Calculated properties

Ga2O3 (amorphous), O atom (neighbours Ga at 1.80 Å (which has 4 O), Ga at 1.81 Å (5 O), Ga at 1.93 Å (5 O); H at 2.21 Å; 2.21 Å from the defect) at interstitial H (charge 0; as H on metal; nearest metals Ga at 1.8 Å, Ga at 2.2 Å, Ga at 2.6 Å, Ga at 2.8 Å and Ga at 3.4 Å) by HSE06 on r²SCAN geometries (remark: a learned potential made the glass; this form is never the stable one in HSE06) → net s spin on the atom (in its PAW sphere) 0.003 electrons, net p spin on the atom (in its PAW sphere) 0.037 electrons
low-density amorphous structure of InGaZnO4 at 5.53 grams per cubic centimetre, In atom (neighbours O at 2.06, 2.13, 2.17, 2.23, 2.24 and 2.34 Å; nearest metal Ga at 2.84 Å; 5.05 Å from the defect) at an O vacancy holding one H (charge 0; as H on metal; the missing O was bonded to 1 In, 1 Ga and 1 Zn; nearest metals Zn at 1.8 Å, In at 2.4 Å, Ga at 2.8 Å, In at 3.2 Å and Zn at 3.4 Å) by DFT-r2SCAN (remark: a learned potential made the glass; it may ionize in a larger cell; this form is never the stable one in HSE06) → net s spin on the atom (in its PAW sphere) 0.003 electrons, net p spin on the atom (in its PAW sphere) 0.000 electrons, net d spin on the atom (in its PAW sphere) 0.000 electrons
amorphous In-Zn oxide (In:Zn = 1:2), O atom (neighbours Zn at 1.92 Å (which has 5 O), In at 2.09 Å (6 O), In at 2.14 Å (5 O), Zn at 2.14 Å (5 O); 2.5 Å from the defect) at interstitial H (charge 0; as H on metal; nearest metals Zn at 1.7 Å, In at 2.2 Å, Zn at 2.3 Å, Zn at 2.7 Å and In at 3.2 Å) by DFT-r2SCAN (remark: a learned potential made the glass; the structure isn't a minimum in HSE06; this form is never the stable one in HSE06) → net s spin on the atom (in its PAW sphere) 0.001 electrons, net p spin on the atom (in its PAW sphere) 0.077 electrons
amorphous GaZnO_x (Ga/Zn = 1/1), Zn atom (neighbours O at 1.92, 1.99 and 2.04 Å; nearest metal Ga at 2.54 Å; 1.7 Å from the defect) at an O vacancy holding one H (charge 0; as H on metal; the missing O was bonded to 1 Ga and 2 Zn; nearest metals Ga at 1.6 Å, Zn at 1.7 Å, Zn at 2.3 Å, Ga at 3.2 Å and Ga at 3.4 Å) by HSE06 on r²SCAN geometries (remark: a learned potential made the glass; this form is never the stable one in HSE06) → net s spin on the atom (in its PAW sphere) 0.084 electrons, net p spin on the atom (in its PAW sphere) 0.074 electrons, net d spin on the atom (in its PAW sphere) 0.006 electrons
non-crystalline In–Ga–Zn oxide with [In]:[Ga]:[Zn] = 3:2:1, Ga atom (neighbours O at 1.83 and 1.83 Å; H at 1.76 Å; nearest metal Zn at 2.81 Å; 1.76 Å from the defect) with the most spin in its sphere at an O vacancy holding one H (charge 0; as H on metal; the missing O was bonded to 2 In and 1 Ga; nearest metals Ga at 1.9 Å, In at 2.0 Å, In at 2.3 Å, Ga at 3.3 Å and Zn at 3.4 Å) by HSE06 on r²SCAN geometries (remark: a learned potential made the glass; it may ionize in a larger cell; this form is never the stable one in HSE06) → net s spin on the atom (in its PAW sphere) 0.161 electrons, net p spin on the atom (in its PAW sphere) 0.121 electrons, net d spin on the atom (in its PAW sphere) 0.006 electrons
non-crystalline In–Ga–Zn oxide with [In]:[Ga]:[Zn] = 1:1:4, In atom (neighbours O at 2.08, 2.13, 2.15, 2.17 and 2.32 Å; nearest metal Ga at 3.02 Å; 3.09 Å from the defect) at an O vacancy (charge +1; the missing O was bonded to 2 In and 2 Zn; nearest metals In at 1.7 Å, Zn at 2.0 Å, Zn at 2.3 Å, Ga at 3.0 Å and In at 3.1 Å) by DFT-r2SCAN (remark: a learned potential made the glass; this form is never the stable one in HSE06) → net s spin on the atom (in its PAW sphere) 0.002 electrons, net p spin on the atom (in its PAW sphere) -0.001 electrons, net d spin on the atom (in its PAW sphere) 0.000 electrons
non-crystalline In–Ga–Zn oxide with [In]:[Ga]:[Zn] = 1:2:1, Ga atom (neighbours O at 1.80, 1.90, 1.92, 2.02 and 2.20 Å; H at 2.19 Å; nearest metal In at 2.99 Å; 2.19 Å from the defect) at interstitial H (charge 0; as H on metal; nearest metals Zn at 1.8 Å, Ga at 2.2 Å, In at 3.2 Å, In at 3.3 Å and Ga at 3.3 Å) by HSE06 on r²SCAN geometries (remark: a learned potential made the glass; the structure isn't a minimum in HSE06; this form is never the stable one in HSE06) → net s spin on the atom (in its PAW sphere) -0.006 electrons, net p spin on the atom (in its PAW sphere) -0.002 electrons, net d spin on the atom (in its PAW sphere) 0.010 electrons
amorphous In-Zn oxide (In:Zn = 1:5), O atom (neighbours Zn at 1.90 Å (which has 3 O), Zn at 2.04 Å (4 O), Zn at 2.07 Å (4 O), In at 2.25 Å (5 O); 2.16 Å from the defect) at an O vacancy (charge +1; the missing O was bonded to 4 Zn; nearest metals Zn at 1.9 Å, Zn at 1.9 Å, Zn at 2.0 Å, Zn at 2.1 Å and Zn at 3.5 Å) by LAK on r²SCAN geometries (remark: a learned potential made the glass; it may ionize in a larger cell; this form is never the stable one in HSE06) → net s spin on the atom (in its PAW sphere) 0.005 electrons, net p spin on the atom (in its PAW sphere) 0.039 electrons
amorphous In-Ga-Zn oxide (In:Ga:Zn = 1:3:2), Ga atom (neighbours O at 1.80, 1.87 and 1.90 Å; H at 1.64 Å; nearest metal Ga at 2.98 Å; 1.64 Å from the defect) at an O vacancy holding one H (charge 0; as H on metal; the missing O was bonded to 3 Ga; nearest metals Ga at 1.8 Å, Ga at 1.8 Å, Ga at 2.0 Å, Ga at 3.5 Å and Zn at 3.5 Å) by HSE06 on r²SCAN geometries (remark: a learned potential made the glass; it may ionize in a larger cell; this form is never the stable one in HSE06) → net s spin on the atom (in its PAW sphere) 0.045 electrons, net p spin on the atom (in its PAW sphere) 0.055 electrons, net d spin on the atom (in its PAW sphere) 0.008 electrons
amorphous In-Ga-Zn oxide (In:Ga:Zn = 10:1:1), Ga atom (neighbours O at 1.81, 1.85 and 1.91 Å; nearest metal In at 3.09 Å; 2.0 Å from the defect) with the most spin in its sphere at an O vacancy (charge +1; the missing O was bonded to 2 In and 1 Ga; nearest metals Ga at 2.0 Å, In at 2.3 Å, In at 2.7 Å, Zn at 3.6 Å and Ga at 3.8 Å) by LAK on r²SCAN geometries (remark: a learned potential made the glass; this form is never the stable one in HSE06) → net s spin on the atom (in its PAW sphere) 0.091 electrons, net p spin on the atom (in its PAW sphere) 0.092 electrons, net d spin on the atom (in its PAW sphere) 0.006 electrons
amorphous GaZnO_x (Ga/Zn = 2/1), Zn atom (neighbours O at 1.90, 1.94, 1.99 and 2.03 Å; nearest metal Ga at 3.04 Å; 2.77 Å from the defect) at interstitial H (charge 0; as H on metal; nearest metals Zn at 1.7 Å, Zn at 2.8 Å, Ga at 3.2 Å, Ga at 3.3 Å and Ga at 3.4 Å) by HSE06 on r²SCAN geometries (remark: a learned potential made the glass; this form is never the stable one in HSE06) → net s spin on the atom (in its PAW sphere) -0.003 electrons, net p spin on the atom (in its PAW sphere) -0.003 electrons, net d spin on the atom (in its PAW sphere) 0.002 electrons
amorphous GaZnO_x (Ga/Zn = 5/1), Zn atom (neighbours O at 1.90, 1.93, 2.00 and 2.09 Å; nearest metal Ga at 2.85 Å; 5.06 Å from the defect) at an O vacancy (charge +1; the missing O was bonded to 2 Ga and 1 Zn; nearest metals Ga at 1.7 Å, Ga at 2.5 Å, Zn at 2.8 Å, Ga at 3.4 Å and Ga at 3.6 Å) by DFT-r2SCAN (remark: a learned potential made the glass; it may ionize in a larger cell; this form is never the stable one in HSE06) → net s spin on the atom (in its PAW sphere) 0.005 electrons, net p spin on the atom (in its PAW sphere) 0.002 electrons, net d spin on the atom (in its PAW sphere) 0.000 electrons
non-crystalline In–Ga–Zn oxide with [In]:[Ga]:[Zn] = 1:4:1, O atom (neighbours Ga at 1.87 Å (which has 4 O), Ga at 1.90 Å (3 O), In at 2.17 Å (6 O); 3.35 Å from the defect) at an O vacancy holding one H (charge 0; as H on metal; the missing O was bonded to 2 Ga and 1 Zn; nearest metals Ga at 1.7 Å, Ga at 2.0 Å, Zn at 2.2 Å, Ga at 3.3 Å and Ga at 3.3 Å) by LAK on r²SCAN geometries (remark: a learned potential made the glass; it may ionize in a larger cell; this form is never the stable one in HSE06) → net s spin on the atom (in its PAW sphere) 0.011 electrons, net p spin on the atom (in its PAW sphere) 0.067 electrons
amorphous InGaO_x (In/Ga = 2/1), O atom (neighbours Ga at 1.81 Å (which has 3 O), Ga at 2.08 Å (5 O), In at 2.28 Å (6 O), In at 2.62 Å (6 O); 2.88 Å from the defect) at an O vacancy (charge +1; the missing O was bonded to 2 In and 1 Ga; nearest metals Ga at 1.8 Å, In at 2.2 Å, In at 2.6 Å, In at 3.2 Å and In at 3.4 Å) by DFT-r2SCAN (remark: a learned potential made the glass; it may ionize in a larger cell; this form is never the stable one in HSE06) → net s spin on the atom (in its PAW sphere) 0.004 electrons, net p spin on the atom (in its PAW sphere) 0.051 electrons
non-crystalline In–Ga–Zn oxide with [In]:[Ga]:[Zn] = 2:3:1, In atom (neighbours O at 2.12, 2.20, 2.22, 2.25, 2.28 and 2.33 Å; nearest metal Zn at 3.15 Å; 4.9 Å from the defect) at an O vacancy (charge +1; the missing O was bonded to 2 In and 2 Ga; nearest metals In at 2.0 Å, In at 2.4 Å, Ga at 2.4 Å, Ga at 2.7 Å and Zn at 3.1 Å) by DFT-r2SCAN (remark: a learned potential made the glass; it may ionize in a larger cell; this form is never the stable one in HSE06) → net s spin on the atom (in its PAW sphere) 0.005 electrons, net p spin on the atom (in its PAW sphere) 0.001 electrons, net d spin on the atom (in its PAW sphere) 0.000 electrons
amorphous GaZnO_x (Ga/Zn = 1/2), O atom (neighbours Ga at 1.84 Å (which has 4 O), Zn at 1.96 Å (4 O), Zn at 2.01 Å (4 O); H at 2.17 Å; 2.17 Å from the defect) at interstitial H (charge 0; as H on metal; nearest metals Zn at 1.8 Å, Zn at 2.3 Å, Zn at 2.4 Å, Ga at 2.7 Å and Ga at 2.8 Å) by DFT-r2SCAN (remark: a learned potential made the glass; the structure isn't a minimum in HSE06; this form is never the stable one in HSE06) → net s spin on the atom (in its PAW sphere) 0.008 electrons, net p spin on the atom (in its PAW sphere) 0.170 electrons
amorphous InZnO_x (In/Zn = 1/3), Zn atom (neighbours O at 1.89, 1.93, 1.95 and 1.95 Å; nearest metal Zn at 2.73 Å; 4.03 Å from the defect) at interstitial H (charge 0; as H on metal; nearest metals Zn at 1.7 Å, Zn at 2.0 Å, Zn at 2.2 Å, Zn at 2.7 Å and Zn at 2.8 Å) by DFT-r2SCAN (remark: a learned potential made the glass; the structure isn't a minimum in HSE06; this form is never the stable one in HSE06) → net s spin on the atom (in its PAW sphere) 0.001 electrons, net p spin on the atom (in its PAW sphere) 0.004 electrons, net d spin on the atom (in its PAW sphere) 0.007 electrons
amorphous InGaO_x (In/Ga = 3/1), In atom (neighbours O at 2.11, 2.13, 2.16, 2.23 and 2.26 Å; nearest metal In at 3.24 Å; 2.22 Å from the defect) with the most spin in its sphere at an O vacancy (charge +1; the missing O was bonded to 4 In; nearest metals In at 2.2 Å, In at 2.3 Å, In at 2.3 Å, In at 2.4 Å and In at 3.6 Å) by HSE06 on r²SCAN geometries (remark: a learned potential made the glass; it may ionize in a larger cell; this form is never the stable one in HSE06) → net s spin on the atom (in its PAW sphere) 0.036 electrons, net p spin on the atom (in its PAW sphere) 0.023 electrons, net d spin on the atom (in its PAW sphere) 0.006 electrons
amorphous InGaO_x (In/Ga = 1/1), O atom (neighbours In at 2.11 Å (which has 7 O), In at 2.13 Å (5 O), In at 2.17 Å (4 O), In at 2.27 Å (7 O); 2.96 Å from the defect) at an O vacancy (charge +1; the missing O was bonded to 3 In and 1 Ga; nearest metals In at 2.1 Å, In at 2.2 Å, In at 2.5 Å, Ga at 3.2 Å and Ga at 3.2 Å) by HSE06 on r²SCAN geometries (remark: a learned potential made the glass; this form is never the stable one in HSE06) → net s spin on the atom (in its PAW sphere) 0.009 electrons, net p spin on the atom (in its PAW sphere) 0.056 electrons
amorphous GaZnO_x (Ga/Zn = 1/5), Zn atom (neighbours O at 1.88, 1.94 and 2.21 Å; nearest metal Zn at 2.80 Å; 1.83 Å from the defect) at an O vacancy (charge +1; the missing O was bonded to 1 Ga and 2 Zn; nearest metals Ga at 1.8 Å, Zn at 1.8 Å, Zn at 1.8 Å, Zn at 3.1 Å and Zn at 3.4 Å) by LAK on r²SCAN geometries (remark: a learned potential made the glass; this form is never the stable one in HSE06) → net s spin on the atom (in its PAW sphere) 0.018 electrons, net p spin on the atom (in its PAW sphere) 0.027 electrons, net d spin on the atom (in its PAW sphere) 0.017 electrons
amorphous In-Ga-Zn oxide (In:Ga:Zn = 2:1:1), Ga atom (neighbours O at 1.86, 1.91, 1.95, 1.97 and 2.02 Å; H at 1.90 Å; nearest metal Zn at 2.86 Å; 1.9 Å from the defect) at interstitial H (charge 0; as H on metal; nearest metals Ga at 1.9 Å, Zn at 2.6 Å, Ga at 2.7 Å, Ga at 2.8 Å and In at 2.9 Å) by LAK on r²SCAN geometries (remark: a learned potential made the glass; this form is never the stable one in HSE06) → net s spin on the atom (in its PAW sphere) -0.012 electrons, net p spin on the atom (in its PAW sphere) -0.008 electrons, net d spin on the atom (in its PAW sphere) 0.028 electrons
non-crystalline In–Ga–Zn oxide with [In]:[Ga]:[Zn] = 1:3:6, Zn atom (neighbours O at 1.94, 1.94 and 1.97 Å; nearest metal Ga at 2.62 Å; 5.56 Å from the defect) at an O vacancy holding one H (charge 0; as H on metal; the missing O was bonded to 2 Ga and 2 Zn; nearest metals Zn at 1.8 Å, Zn at 2.2 Å, Ga at 2.7 Å, Ga at 3.1 Å and Ga at 3.4 Å) by HSE06 on r²SCAN geometries (remark: a learned potential made the glass; this form is never the stable one in HSE06) → net s spin on the atom (in its PAW sphere) 0.030 electrons, net p spin on the atom (in its PAW sphere) 0.032 electrons, net d spin on the atom (in its PAW sphere) 0.024 electrons
non-crystalline In–Ga–Zn oxide with [In]:[Ga]:[Zn] = 2:1:3, Zn atom (neighbours O at 1.88, 1.93 and 1.99 Å; H at 1.61 Å; nearest metal In at 2.94 Å; 1.61 Å from the defect) at interstitial H (charge 0; as H on metal; nearest metals Zn at 1.6 Å, Zn at 1.7 Å, Zn at 1.9 Å, Zn at 3.2 Å and Zn at 3.2 Å) by DFT-r2SCAN (remark: a learned potential made the glass; the structure isn't a minimum in HSE06; this form is never the stable one in HSE06) → net s spin on the atom (in its PAW sphere) 0.007 electrons, net p spin on the atom (in its PAW sphere) 0.027 electrons, net d spin on the atom (in its PAW sphere) 0.043 electrons
non-crystalline In–Ga–Zn oxide with [In]:[Ga]:[Zn] = 1:1:2, Zn atom (neighbours O at 1.89, 1.94 and 2.02 Å; nearest metal In at 3.04 Å; 1.84 Å from the defect) at an O vacancy (charge +1; the missing O was bonded to 2 In and 2 Zn; nearest metals Zn at 1.8 Å, In at 2.2 Å, In at 2.5 Å, Zn at 2.6 Å and Ga at 3.3 Å) by DFT-r2SCAN (remark: a learned potential made the glass; this form is never the stable one in HSE06) → net s spin on the atom (in its PAW sphere) 0.029 electrons, net p spin on the atom (in its PAW sphere) 0.034 electrons, net d spin on the atom (in its PAW sphere) 0.014 electrons